Calculated properties

At the r2SCAN+rVV10 with HSE06 band edges level, La_Sr in Sr4As2O in I4/mmm (site 4c at 0 0.5 0, in the growth that favours it most) shows a formation energy with Fermi level in mid gap of -0.46 eV.